Calculated properties

Q: What does HSE06+D3 give for ThMg2C2 (space group P-3m1)?
A: The calculated least direct gap is 1.55 eV, the calculated band gap with spin-orbit coupling is 1.43 eV, the density is 6.73 g/cm³ and the energy above competing phases is 76 meV/atom.

Task: estimate the r2SCAN result for NaCo(CO₃)₂ (space group P3̄1c).
Answer: highest vibration at Γ, without the longitudinal shift 1436 cm⁻¹, frequency of the strongest infrared line 1387 cm⁻¹, share of the strongest infrared line in the strength of all 85 %, strength of the strongest infrared line 7935 km/mol per formula unit and strength per volume of all the infrared lines 95.71 km/mol per Å³

Q: What does r2SCAN+rVV10 give for Y₄Nb₃O₁₂(AsO₄) (space group P2)?
A: The change of the mean refractive index with pressure is 3.07 10⁻³ per GPa, the largest stress-optic coefficient is 33.9 per TPa, the largest acousto-optic figure of merit for longitudinal sound is 2.09 10⁻¹⁵ s³/kg and the largest Brillouin figure n⁷p²/ρv is 100.7 10⁻⁹ m² s/kg.

Q: What does r2SCAN give for Ba3Pt3Si (space group P-62m)?
A: The volume is 31.5 Å³ per atom.